Relaxed structures from a DFT study of these cases:
- an N vacancy with added Cl near the interface of SiO2 on the polar faces of GaN
- an N vacancy near the interface of SiO2 on the polar faces of GaN

They can include metastable forms and reference structures, such as a clean host or a free molecule. Learned potentials proposed many of the starting structures, and made any amorphous part.

A periodic cell (ClGa79H6N74O73Si33, charge +2), relaxed in HSE06:
266
Lattice="11.4786 0 0 -0.4415 11.4701 0 0.483 -0.349 25.1699" pbc="T T T"
N 2.315 8.868 0.44
N 8.468 7.222 0.519
N 4.606 11.137 0.603
N 9.394 4.202 0.71
N 3.238 5.754 0.715
N 0.132 6.498 0.725
N 5.423 8.037 0.689
N 6.261 4.901 0.75
N 10.722 9.58 0.832
N 1.901 0.478 0.859
N 10.328 1.209 0.909
N 7.211 1.947 0.9
N 1.026 3.486 0.853
N 7.732 10.374 0.859
N 4.125 2.743 0.971
Ga 1.897 7.083 1.248
Ga 10.266 7.752 1.242
Ga 4.085 9.373 1.2
Ga 3.732 0.903 1.335
Ga 11.138 4.755 1.35
Ga 8.026 5.45 1.255
Ga 7.21 8.568 1.315
Ga 1.043 10.107 1.305
Ga 6.767 0.136 1.371
Ga 8.991 2.448 1.427
Ga 2.779 4.018 1.425
Ga 5.011 6.226 1.353
Ga 0.576 1.723 1.492
Ga 5.895 3.205 1.516
Ga 9.47 10.911 1.48
N 1.92 7.067 3.242
N 10.268 7.793 3.25
N 4.108 9.339 3.213
N 6.769 0.143 3.344
N 3.696 0.909 3.331
N 11.166 4.738 3.319
N 8.078 5.512 3.265
N 5.005 6.276 3.303
N 7.209 8.554 3.283
N 1.041 10.089 3.278
N 0.599 1.697 3.423
N 8.971 2.45 3.39
N 5.889 3.208 3.437
N 2.785 3.999 3.369
N 9.437 10.867 3.412
Ga 1.929 0.396 3.942
Ga 9.397 4.249 3.938
Ga 3.237 5.793 3.924
Ga 0.146 6.537 3.867
Ga 8.524 7.277 3.917
Ga 5.425 8.07 3.89
Ga 2.367 8.835 3.908
Ga 10.761 9.565 3.917
Ga 7.656 10.341 3.94
Ga 4.563 11.098 3.937
Ga 10.307 1.186 4.011
Ga 7.211 1.919 3.996
Ga 4.104 2.698 3.976
Ga 1.02 3.491 3.982
Ga 6.327 5.015 3.951
N 1.917 0.399 5.913
N 7.204 1.933 5.949
N 4.106 2.71 5.939
N 1.023 3.478 5.931
N 9.402 4.24 5.907
N 6.318 5.014 5.916
N 3.262 5.786 5.884
N 0.164 6.53 5.856
N 8.529 7.287 5.925
N 5.438 8.067 5.878
N 2.373 8.845 5.887
N 10.771 9.582 5.883
N 7.664 10.349 5.912
N 4.572 11.104 5.918
N 10.312 1.17 5.978
Ga 6.781 0.146 6.543
Ga 3.678 0.911 6.512
Ga 0.618 1.686 6.544
Ga 8.971 2.451 6.532
Ga 5.881 3.227 6.529
Ga 2.787 4.016 6.513
Ga 11.171 4.75 6.497
Ga 8.072 5.482 6.52
Ga 5.013 6.294 6.547
Ga 1.938 7.053 6.477
Ga 10.332 7.811 6.458
Ga 7.186 8.586 6.499
Ga 4.132 9.329 6.547
Ga 1.039 10.097 6.538
Ga 9.438 10.83 6.534
N 1.961 7.058 8.42
N 10.326 7.814 8.443
N 6.8 0.146 8.515
N 3.674 0.921 8.474
N 0.635 1.687 8.536
N 8.964 2.443 8.488
N 5.879 3.241 8.498
N 2.769 4.042 8.464
N 11.157 4.741 8.461
N 8.065 5.482 8.533
N 5.04 6.301 8.539
N 7.211 8.584 8.501
N 4.159 9.33 8.546
N 1.034 10.1 8.532
N 9.459 10.806 8.512
Ga 8.551 7.289 8.792
Ga 10.305 1.155 9.027
Ga 4.077 2.742 9.024
Ga 0.197 6.533 8.979
Ga 7.19 1.951 9.108
Ga 1.028 3.511 9.099
Ga 9.412 4.209 9.114
Ga 3.261 5.797 9.144
Ga 2.358 8.813 9.102
Ga 4.575 11.157 9.078
Ga 1.953 0.395 9.155
Ga 6.288 4.994 9.215
Ga 5.491 8.055 9.206
Ga 10.777 9.547 9.199
Ga 7.695 10.352 9.175
N 10.334 1.129 10.948
N 3.993 2.772 10.915
N 0.3 6.507 10.852
N 7.155 1.987 11.078
N 0.963 3.513 11.126
N 9.415 4.14 11.091
N 3.308 5.795 11.079
N 2.368 8.837 11.058
N 7.736 10.422 11.126
N 4.544 11.202 11.057
Cl 8.505 7.318 11.244
N 1.97 0.428 11.269
N 6.213 4.942 11.27
N 5.466 8.117 11.275
N 10.84 9.478 11.253
Ga 0.569 1.689 11.449
Ga 4.091 9.412 11.433
Ga 11.142 4.862 11.585
Ga 6.777 0.231 11.704
Ga 3.764 1.071 11.709
Ga 8.994 2.312 11.667
Ga 5.698 3.101 11.701
Ga 2.006 7.02 11.741
Ga 2.769 4.041 11.758
Ga 9.536 10.849 11.763
Ga 7.966 5.044 11.91
Ga 10.773 7.673 11.905
Ga 1.122 10.088 11.918
Ga 4.948 6.306 12.003
Ga 6.887 9.049 12.198
O 10.664 6.108 13.075
O 4.932 2.002 13.173
H 1.652 6.995 13.238
O 6.076 10.732 13.25
H 2.764 3.952 13.284
O 10.614 -0.064 13.385
O 8.809 1.877 13.405
O 8.24 5.316 13.621
O 1.391 9.667 13.644
O 4.771 6.413 13.809
O 7.54 8.848 13.88
Si 9.634 0.828 14.327
Si 9.669 5.595 14.298
Si 6.962 10.219 14.571
Si 4.963 2.397 14.793
O 6.066 3.602 14.863
O 10.236 4.232 14.899
O 8.555 -0.201 14.977
O 3.084 8.044 14.951
Si 2.28 9.449 14.965
O 3.393 10.642 14.977
Si 3.88 6.648 15.152
O 3.514 2.881 15.294
O 2.789 5.429 15.286
O 9.641 6.809 15.341
O 10.505 1.649 15.411
O 5.424 1.118 15.648
O 0.992 3.387 15.682
O 5.871 10.1 15.742
Si 10.892 3.141 15.915
Si 2.483 3.969 15.929
O 7.357 5.817 16.023
Si 4.58 11.051 16.006
Si 6.765 4.291 16.171
O 1.408 9.536 16.295
Si 8.488 6.919 16.472
O 4.736 6.736 16.556
O 7.897 3.277 16.69
O 8.129 8.491 16.672
O 10.406 9.868 16.882
O 5.598 4.406 17.284
O 10.329 3.306 17.435
O 2.623 4.084 17.505
Si 0.402 9.589 17.533
Si 8.943 9.619 17.532
O 4.096 10.866 17.517
O 7.996 10.91 17.714
Si 5.236 5.883 17.874
O 9.081 6.445 17.89
Si 8.806 3.161 18.04
O 0.457 8.168 18.319
O 0.829 10.801 18.533
O 6.576 6.368 18.692
O 8.543 1.775 18.802
Si 2.697 4.838 18.92
O 4.036 5.758 18.934
Si 7.941 0.291 19.014
O 9.309 9.167 19.04
Si 4.804 -0.159 19.058
O 6.351 0.277 19.149
O 8.352 4.319 19.084
O 1.416 5.794 19.149
Si 8.11 5.924 19.084
O 3.934 1.177 19.325
Si 0.951 7.282 19.586
O 2.796 3.639 19.972
O 3.967 10.048 20.01
Si 1.128 -0.163 20.077
O 2.243 8.008 20.224
O 1.591 1.365 20.336
Si 3.053 2.095 20.334
Si 9.368 10.085 20.384
O 8.083 11.059 20.357
O 8.575 6.577 20.473
O 10.627 11.084 20.494
O 11.203 7.113 20.651
Si 2.82 9.345 20.928
O 1.605 10.402 21.041
Si 9.744 7.342 21.299
O 9.432 8.923 21.487
O 3.904 2.213 21.701
O 5.36 0.08 22.323
O 3.226 8.92 22.448
Si 4.821 1.504 22.808
O 9.653 6.752 22.829
O 5.725 8.979 23.409
O 4.948 4.52 23.491
O 1.126 7.657 23.534
O 9.79 2.241 23.633
O 6.03 2.27 23.578
O 11.076 4.6 23.555
O 2.346 5.055 23.566
O 1.135 1.193 23.75
O 8.379 4.433 23.655
O 6.976 6.576 23.661
O 7.799 -0.237 23.825
O 4.277 6.941 23.817
Si 2.3 8.704 23.777
Ga 5.613 10.723 23.753
O 9.919 10.656 23.848
Ga 0.78 5.904 23.921
Si 8.53 7.055 23.946
O 8.314 8.641 23.858
O 1.666 10.206 23.887
O 3.717 1.031 23.969
Ga 6.616 4.026 23.953
Ga 10.867 0.9 24.094
Si 9.806 3.78 24.05
Si 3.794 5.406 24.082
Si 5.744 7.579 24.083
Si 2.327 0.284 24.267
Si 8.453 10.176 24.256
H 7.668 1.565 25.045
H 1.519 3.079 25.001
H 11.15 9.351 24.986
H 4.696 2.413 25.126

A periodic cell (ClGa79H6N74O73Si33, charge +1, net moment 1 μB), relaxed in HSE06:
266
Lattice="11.4786 0 0 -0.4415 11.4701 0 0.483 -0.349 25.1699" pbc="T T T"
N 2.309 8.887 0.435
N 8.467 7.244 0.512
N 4.605 11.156 0.595
N 9.391 4.223 0.703
N 6.258 4.923 0.741
N 3.234 5.774 0.711
N 0.127 6.517 0.72
N 5.422 8.056 0.684
N 1.025 3.51 0.847
N 10.722 9.603 0.825
N 7.732 10.391 0.844
N 1.9 0.5 0.854
N 10.327 1.23 0.902
N 7.209 1.967 0.89
N 4.122 2.766 0.962
Ga 1.892 7.102 1.248
Ga 10.265 7.775 1.242
Ga 4.083 9.392 1.198
Ga 3.734 0.926 1.332
Ga 8.024 5.472 1.254
Ga 7.209 8.588 1.314
Ga 1.04 10.129 1.308
Ga 6.768 0.155 1.364
Ga 8.989 2.47 1.423
Ga 2.776 4.04 1.429
Ga 11.134 4.777 1.35
Ga 5.008 6.245 1.353
Ga 0.575 1.747 1.488
Ga 5.893 3.227 1.51
Ga 9.467 10.932 1.475
N 1.917 7.093 3.235
N 10.267 7.821 3.24
N 4.106 9.364 3.207
N 6.768 0.169 3.332
N 3.698 0.937 3.321
N 11.164 4.766 3.312
N 8.077 5.539 3.256
N 5.002 6.302 3.3
N 7.207 8.58 3.275
N 1.04 10.115 3.273
N 0.599 1.727 3.413
N 8.969 2.48 3.381
N 5.889 3.236 3.427
N 2.783 4.027 3.368
N 9.435 10.894 3.403
Ga 1.93 0.426 3.937
Ga 9.396 4.279 3.942
Ga 3.233 5.824 3.931
Ga 0.143 6.566 3.871
Ga 8.524 7.305 3.919
Ga 5.425 8.095 3.892
Ga 2.366 8.858 3.911
Ga 10.759 9.591 3.918
Ga 7.654 10.367 3.939
Ga 4.562 11.124 3.935
Ga 10.306 1.215 4.004
Ga 7.21 1.946 3.992
Ga 4.105 2.726 3.975
Ga 1.016 3.522 3.985
Ga 6.327 5.042 3.954
N 0.16 6.567 5.846
N 1.92 0.436 5.897
N 7.204 1.965 5.938
N 4.111 2.744 5.93
N 1.019 3.517 5.928
N 9.404 4.277 5.903
N 6.319 5.047 5.911
N 3.255 5.824 5.886
N 8.53 7.321 5.911
N 5.44 8.097 5.872
N 2.373 8.867 5.88
N 10.77 9.614 5.875
N 7.659 10.379 5.901
N 4.572 11.134 5.908
N 10.312 1.207 5.959
Ga 6.781 0.179 6.543
Ga 3.68 0.945 6.509
Ga 0.616 1.72 6.538
Ga 8.971 2.487 6.529
Ga 5.886 3.261 6.534
Ga 2.788 4.048 6.511
Ga 11.171 4.797 6.515
Ga 8.074 5.521 6.53
Ga 1.922 7.082 6.502
Ga 10.33 7.843 6.473
Ga 7.189 8.615 6.503
Ga 4.132 9.357 6.546
Ga 1.044 10.132 6.527
Ga 9.435 10.868 6.524
Ga 5.011 6.325 6.553
N 2.778 4.076 8.45
N 1.931 7.087 8.445
N 10.322 7.859 8.439
N 6.799 0.185 8.508
N 3.683 0.961 8.462
N 0.636 1.723 8.515
N 8.964 2.482 8.473
N 5.891 3.279 8.496
N 11.161 4.801 8.469
N 8.066 5.524 8.525
N 5.036 6.333 8.538
N 7.208 8.618 8.494
N 4.158 9.361 8.533
N 1.053 10.144 8.495
N 9.45 10.858 8.482
Ga 8.554 7.33 8.835
Ga 10.304 1.199 9.021
Ga 4.087 2.781 9.022
Ga 1.96 0.433 9.141
Ga 7.2 1.988 9.119
Ga 1.03 3.555 9.087
Ga 9.419 4.246 9.121
Ga 3.251 5.832 9.148
Ga 0.164 6.59 9.086
Ga 2.354 8.848 9.104
Ga 4.575 11.188 9.076
Ga 6.296 5.032 9.226
Ga 5.488 8.088 9.209
Ga 10.787 9.609 9.174
Ga 7.698 10.388 9.163
N 10.337 1.192 10.94
N 4.02 2.814 10.908
N 0.208 6.59 10.974
N 2.369 8.867 11.05
N 4.547 11.23 11.045
N 7.168 2.013 11.093
N 0.987 3.545 11.067
N 9.418 4.165 11.062
N 3.29 5.83 11.072
N 10.874 9.627 11.127
N 7.74 10.453 11.11
N 1.995 0.484 11.246
Cl 8.505 7.341 11.229
N 6.229 4.979 11.28
N 5.458 8.144 11.268
Ga 0.585 1.738 11.407
Ga 4.088 9.441 11.441
Ga 11.159 4.862 11.65
Ga 6.782 0.249 11.697
Ga 3.781 1.113 11.7
Ga 9.007 2.362 11.691
Ga 5.717 3.138 11.706
Ga 2.765 4.071 11.742
Ga 9.559 10.899 11.715
Ga 1.966 7.046 11.767
Ga 8.002 5.094 11.905
Ga 1.126 10.146 11.874
Ga 4.932 6.329 11.998
Ga 10.807 7.902 12.122
Ga 6.921 9.044 12.158
O 4.927 2.012 13.17
O 6.062 10.777 13.247
H 2.762 3.953 13.265
H 1.766 7.003 13.283
O 10.616 -0.102 13.37
O 8.891 1.898 13.432
O 11.041 5.405 13.369
O 8.379 5.259 13.601
O 1.421 9.68 13.599
O 4.755 6.379 13.81
O 7.493 8.85 13.864
Si 9.666 0.792 14.334
Si 9.798 5.345 14.373
Si 6.942 10.231 14.546
Si 4.939 2.385 14.795
O 6.087 3.542 14.896
Si 2.276 9.428 14.935
O 3.094 8.031 14.975
O 3.387 10.621 14.959
O 8.107 11.258 14.966
Si 3.87 6.618 15.154
O 3.474 2.875 15.257
O 9.941 4.052 15.297
O 2.76 5.416 15.307
O 9.737 6.668 15.319
O 10.561 1.512 15.473
O 5.371 1.106 15.666
O 5.868 10.103 15.738
O 0.924 3.384 15.753
Si 2.439 3.947 15.923
O 7.419 5.7 16.037
Si 4.56 11.029 15.997
Si 10.856 2.993 16.073
Si 6.8 4.194 16.216
O 1.388 9.513 16.259
Si 8.581 6.795 16.44
O 4.748 6.686 16.551
O 8.195 8.369 16.648
O 7.854 3.135 16.814
O 10.403 9.836 16.896
O 5.604 4.351 17.296
O 2.656 4.024 17.496
Si 8.943 9.524 17.524
Si 0.408 9.561 17.515
O 4.054 10.818 17.502
O 10.337 3.037 17.623
O 7.978 10.805 17.735
Si 5.255 5.833 17.866
O 9.125 6.335 17.891
Si 8.781 3.027 18.15
O 0.48 8.149 18.323
O 0.85 10.776 18.509
O 6.6 6.306 18.688
O 8.467 1.663 18.933
Si 2.711 4.794 18.898
O 4.052 5.711 18.932
Si 4.758 -0.216 19.042
Si 7.901 0.162 19.046
O 9.309 9.066 19.034
O 8.36 4.242 19.149
O 1.426 5.753 19.099
Si 8.133 5.85 19.081
O 6.313 0.149 19.16
O 3.925 1.144 19.311
Si 0.957 7.226 19.569
O 2.77 3.6 19.962
O 3.897 10.01 20.004
Si 1.104 -0.208 20.053
O 2.242 7.928 20.249
O 1.595 1.305 20.349
Si 3.045 2.06 20.322
Si 9.368 10.004 20.362
O 8.034 10.905 20.381
O 10.585 11.063 20.419
O 8.585 6.529 20.469
O 11.216 7.022 20.635
Si 2.772 9.293 20.931
O 1.522 10.312 21.03
Si 9.763 7.281 21.288
O 9.505 8.869 21.482
O 3.905 2.201 21.682
O 5.352 0.078 22.323
O 3.207 8.913 22.453
Si 4.822 1.508 22.797
O 9.655 6.728 22.833
O 5.73 8.99 23.402
O 4.936 4.522 23.493
O 1.1 7.682 23.544
O 6.032 2.28 23.557
O 9.787 2.254 23.627
O 8.374 4.435 23.645
O 11.082 4.602 23.552
O 2.342 5.085 23.56
O 1.136 1.215 23.745
O 6.981 6.592 23.659
O 7.8 -0.223 23.814
O 4.286 6.95 23.811
Si 2.282 8.722 23.784
O 8.331 8.658 23.832
Ga 5.614 10.733 23.753
O 9.921 10.676 23.835
Ga 6.611 4.036 23.947
Ga 0.77 5.922 23.921
Si 8.535 7.072 23.94
O 1.664 10.231 23.879
O 3.717 1.053 23.964
Si 9.803 3.793 24.046
Ga 10.868 0.919 24.091
Si 3.791 5.422 24.082
Si 5.747 7.593 24.081
Si 8.456 10.191 24.243
Si 2.327 0.306 24.265
H 7.67 1.586 25.035
H 1.518 3.107 24.995
H 11.151 9.372 24.979
H 4.684 2.439 25.118

A periodic cell (ClGa79H6N74O73Si33), relaxed in HSE06:
266
Lattice="11.4786 0 0 -0.4415 11.4701 0 0.483 -0.349 25.1699" pbc="T T T"
N 2.298 8.871 0.427
N 8.456 7.23 0.502
N 4.59 11.136 0.59
N 9.376 4.208 0.688
N 6.245 4.905 0.734
N 3.221 5.756 0.702
N 0.115 6.502 0.707
N 5.41 8.036 0.678
N 1.886 0.484 0.839
N 1.008 3.494 0.834
N 10.707 9.588 0.813
N 7.716 10.373 0.831
N 10.309 1.215 0.891
N 7.191 1.95 0.883
N 4.106 2.748 0.952
Ga 1.878 7.083 1.25
Ga 10.252 7.76 1.241
Ga 4.07 9.373 1.203
Ga 3.717 0.909 1.335
Ga 11.119 4.761 1.346
Ga 8.01 5.458 1.253
Ga 7.195 8.57 1.315
Ga 1.025 10.113 1.305
Ga 6.754 0.138 1.366
Ga 8.971 2.456 1.42
Ga 2.76 4.02 1.425
Ga 4.993 6.226 1.357
Ga 0.559 1.731 1.482
Ga 5.875 3.21 1.511
Ga 9.451 10.915 1.471
N 8.055 5.523 3.245
N 1.897 7.071 3.227
N 10.247 7.801 3.227
N 4.087 9.344 3.201
N 6.746 0.149 3.324
N 3.678 0.919 3.312
N 11.142 4.747 3.298
N 4.98 6.282 3.297
N 7.186 8.561 3.267
N 1.021 10.096 3.261
N 0.578 1.707 3.398
N 8.945 2.465 3.369
N 5.863 3.219 3.422
N 2.762 4.006 3.356
N 9.412 10.874 3.391
Ga 1.909 0.407 3.937
Ga 9.375 4.264 3.942
Ga 3.21 5.799 3.936
Ga 0.121 6.545 3.877
Ga 8.506 7.288 3.921
Ga 5.406 8.075 3.9
Ga 2.345 8.837 3.912
Ga 10.739 9.571 3.917
Ga 7.63 10.347 3.942
Ga 4.539 11.106 3.94
Ga 10.284 1.197 3.999
Ga 7.186 1.928 3.99
Ga 4.079 2.707 3.985
Ga 0.994 3.502 3.983
Ga 6.308 5.024 3.959
N 0.133 6.54 5.838
N 1.896 0.415 5.882
N 10.282 1.19 5.94
N 7.17 1.945 5.926
N 4.076 2.722 5.933
N 0.991 3.493 5.911
N 9.375 4.267 5.891
N 6.296 5.028 5.908
N 3.225 5.792 5.883
N 8.508 7.304 5.898
N 5.417 8.074 5.874
N 2.349 8.843 5.868
N 10.746 9.591 5.86
N 7.626 10.356 5.894
N 4.542 11.115 5.903
Ga 6.75 0.16 6.547
Ga 3.646 0.921 6.53
Ga 0.591 1.698 6.538
Ga 8.939 2.475 6.515
Ga 5.853 3.242 6.538
Ga 2.745 4.021 6.537
Ga 11.149 4.767 6.529
Ga 8.05 5.513 6.542
Ga 1.893 7.057 6.504
Ga 10.31 7.821 6.49
Ga 7.172 8.589 6.516
Ga 4.104 9.338 6.549
Ga 1.019 10.113 6.53
Ga 9.41 10.846 6.516
Ga 4.977 6.298 6.556
N 8.916 2.48 8.441
N 1.904 7.059 8.429
N 10.307 7.835 8.435
N 9.413 10.838 8.449
N 6.76 0.172 8.507
N 3.645 0.932 8.477
N 0.601 1.688 8.486
N 5.847 3.263 8.491
N 2.717 4.036 8.473
N 11.133 4.749 8.464
N 8.033 5.524 8.529
N 4.991 6.301 8.529
N 7.188 8.592 8.507
N 4.133 9.341 8.527
N 1.034 10.125 8.473
Ga 8.552 7.32 8.889
Ga 10.268 1.19 8.984
Ga 4.044 2.756 9.035
Ga 7.168 1.981 9.114
Ga 9.387 4.234 9.114
Ga 0.138 6.546 9.124
Ga 2.315 8.821 9.086
Ga 7.674 10.383 9.146
Ga 4.541 11.165 9.096
Ga 1.902 0.413 9.189
Ga 0.968 3.481 9.166
Ga 6.262 5.015 9.223
Ga 3.199 5.797 9.161
Ga 5.452 8.055 9.187
Ga 10.767 9.596 9.201
N 10.224 1.229 10.858
N 3.985 2.788 10.918
N 9.367 4.185 11.048
N 0.215 6.477 10.962
N 2.344 8.819 11.023
N 7.125 2.014 11.076
N 3.253 5.784 11.085
N 10.85 9.726 11.078
N 7.707 10.443 11.106
N 4.531 11.186 11.087
N 1.962 0.447 11.237
N 0.909 3.406 11.151
N 5.441 8.099 11.232
N 6.202 4.973 11.265
Cl 8.667 7.359 11.299
Ga 4.053 9.389 11.424
Ga 11.134 4.831 11.632
Ga 9.575 10.94 11.612
Ga 6.77 0.242 11.69
Ga 3.726 1.08 11.694
Ga 0.448 1.576 11.651
Ga 8.953 2.391 11.658
Ga 5.678 3.129 11.709
Ga 1.866 7.008 11.692
Ga 2.687 4.017 11.751
Ga 1.065 10.079 11.826
Ga 7.974 5.141 11.875
Ga 4.888 6.293 11.976
Ga 7.021 8.89 11.991
O 10.993 0.361 13.15
O 4.87 2.083 13.198
H 1.714 7.054 13.247
Ga 11.034 7.761 13.22
H 2.717 3.967 13.281
O 6.646 -0.103 13.436
O 9.022 2.039 13.444
O 10.955 5.384 13.39
O 8.291 5.194 13.608
O 1.573 9.785 13.576
O 4.781 6.355 13.802
O 7.29 8.992 13.757
Si 9.884 0.933 14.24
Si 9.698 5.276 14.378
Si 7.057 10.453 14.441
O 8.515 11.147 14.714
Si 4.911 2.443 14.806
O 6.061 3.599 14.932
O 3.16 8.06 14.936
Si 2.402 9.488 14.911
O 3.57 10.615 14.963
Si 3.911 6.643 15.136
O 3.443 2.935 15.271
O 2.76 5.488 15.325
O 9.691 6.637 15.298
O 9.881 4.044 15.361
O 10.659 1.561 15.513
O 5.33 1.223 15.763
O 0.907 3.516 15.806
O 6.12 10.354 15.764
Si 2.442 4.022 15.936
Si 4.703 11.104 16.007
Si 10.87 3.047 16.124
O 7.41 5.721 16.076
O 1.489 9.557 16.233
Si 6.786 4.211 16.251
O 4.781 6.716 16.546
Si 8.578 6.81 16.457
O 8.251 8.397 16.648
O 7.84 3.153 16.857
O 10.491 9.818 16.865
O 5.612 4.386 17.354
O 2.693 4.082 17.506
Si 0.5 9.564 17.483
Si 9.026 9.551 17.503
O 4.173 10.788 17.495
O 10.339 3.076 17.671
O 8.107 10.867 17.724
Si 5.274 5.886 17.875
O 9.144 6.351 17.9
Si 8.78 3.063 18.182
O 0.561 8.146 18.288
O 0.921 10.773 18.494
O 6.62 6.367 18.696
Si 2.76 4.829 18.914
O 4.072 5.787 18.946
Si 4.835 -0.236 19.035
Si 7.975 0.179 19.045
O 8.489 1.7 18.973
O 9.387 9.09 19.017
O 1.457 5.756 19.146
Si 8.143 5.889 19.093
O 6.39 0.125 19.167
O 8.354 4.28 19.177
O 3.999 1.127 19.301
Si 0.992 7.243 19.569
O 2.869 3.614 19.949
Si 1.173 -0.185 20.028
O 3.961 9.995 20.002
O 1.648 1.339 20.287
Si 3.114 2.064 20.291
O 2.261 7.959 20.26
Si 9.441 10.021 20.351
O 8.109 10.92 20.376
O 10.658 11.08 20.403
O 8.599 6.576 20.473
O 11.233 7.046 20.616
Si 2.822 9.313 20.938
O 1.602 10.368 21.024
Si 9.791 7.304 21.293
O 9.561 8.895 21.48
O 3.942 2.189 21.668
O 5.351 0.053 22.328
O 3.226 8.918 22.463
Si 4.828 1.486 22.799
O 9.666 6.733 22.828
O 5.734 8.97 23.397
O 4.929 4.501 23.487
O 11.07 4.595 23.537
O 2.336 5.066 23.547
O 1.111 7.661 23.518
O 9.784 2.245 23.606
O 6.034 2.259 23.562
O 8.364 4.421 23.625
O 6.98 6.58 23.65
O 1.123 1.195 23.726
O 7.788 -0.238 23.802
O 4.282 6.929 23.799
O 8.331 8.648 23.809
Si 2.282 8.708 23.783
Ga 5.604 10.708 23.766
O 9.908 10.668 23.822
O 3.701 1.04 23.946
Ga 0.767 5.906 23.919
Si 8.533 7.064 23.933
O 1.651 10.213 23.866
Si 9.793 3.782 24.035
Ga 6.604 4.02 23.951
Ga 10.856 0.908 24.088
Si 3.784 5.402 24.077
Si 5.742 7.573 24.079
Si 8.445 10.179 24.234
Si 2.314 0.29 24.253
H 7.645 1.569 25.029
H 1.503 3.091 24.983
H 11.136 9.357 24.968
H 4.67 2.42 25.109
